First-principles data

We ran PET-MAD-S 1.6 (machine-learned potential) on a neutral Te vacancy defect in Hg₄S₂SeTe [I4̄2m, no. 121] (32-atom cell, from the pure elements) and found that its formation enthalpy is 1.42 eV.
We ran DFT-PBEsol on a neutral Ni vacancy defect (next to 8 Ni and 4 Ti) in Cu₂Ni₅Ti [I4/mmm, no. 139] (32-atom cell, from the pure elements) and found that its formation enthalpy is 1.97 eV.
We ran DFT (r2SCAN) on a neutral C vacancy (site 1 of 2) in SnGe13C2 [Cm] (48-atom cell, from the pure elements) and found that its formation enthalpy is -2.06 eV.
We ran DFT-PBEsol on a neutral Mg vacancy (next to 12 Mg) in Mg3Hf2 [R-3m] (35-atom cell, Mg-rich) and found that its formation enthalpy is 0.82 eV.
When a neutral O interstitial in ScBiRu2O6 [R3] (30-atom cell, from the pure elements) is calculated with DFT (LDA) (remark: doubtful: it includes the strain energy of another functional's geometry), the formation enthalpy is -1.40 eV.
When a neutral La-on-In antisite in CaLaRh4In2 [P-6m2] (32-atom cell, from the pure elements) is calculated with r²SCAN+SOC (remark: doubtful: it includes the strain energy of another functional's geometry), the formation enthalpy is -0.72 eV.
When a neutral H interstitial in Sr2Ag3In6 [P31m] (33-atom cell, from the pure elements) is calculated with DFT-PBEsol, the formation enthalpy is 0.25 eV.
When a neutral Pt vacancy defect (next to 1 Pt and 4 Sb) in Pt₂BaSb₂ [C2/m, no. 12] (40-atom cell, from the pure elements) is calculated with BLYP (remark: doubtful: it includes the strain energy of another functional's geometry), the formation enthalpy is 0.26 eV.
We ran PBEsol+D3(BJ) on a neutral P vacancy defect in KBPO₄F [Cc, no. 9] (48-atom cell, from the pure elements) (remark: doubtful: it includes the strain energy of another functional's geometry) and found that its formation enthalpy is 11.16 eV.
We ran PBEsol+D3(BJ) on a neutral F interstitial in AlIn₃As₂Sb₂ [Amm2, no. 38] (32-atom cell, from the pure elements) (remark: doubtful: it includes the strain energy of another functional's geometry) and found that its formation enthalpy is -3.29 eV.
We ran hybrid DFT (HSE06) on a neutral H interstitial in InSeS [P2₁/c, no. 14] (24-atom cell, from the pure elements) (remark: doubtful: it includes the strain energy of another functional's geometry) and found that its formation enthalpy is 0.88 eV.
We ran vdW-DF-cx on a neutral C antisite on the N site in AgNCO [R3̄, no. 148] (24-atom cell, from the pure elements) and found that its formation enthalpy is 1.24 eV.
When a neutral Al-on-Ir antisite in Ir2RhAl3 [P4/mmm] (24-atom cell, from the pure elements) is calculated with r²SCAN+SOC, the formation enthalpy is 2.51 eV.
When a neutral Te vacancy defect (site 3 of 7) in ordered WS₀.₂₅Te₁.₇₅ [P3m1, no. 156] (36-atom cell, from the pure elements) is calculated with rVV10, the formation enthalpy is 2.35 eV.
When a neutral C interstitial in AlGa₆Y [P4/mmm, no. 123] (64-atom cell, from the pure elements) is calculated with r²SCAN+SOC (remark: doubtful: it includes the strain energy of another functional's geometry), the formation enthalpy is 1.49 eV.
When a neutral Au vacancy defect (next to 6 Ag and 6 Au) in AgAu₂ [I4₁/amd, no. 141] (24-atom cell, Ag-rich) is calculated with PET-OMAD-S (machine-learned potential), the formation enthalpy is 0.83 eV.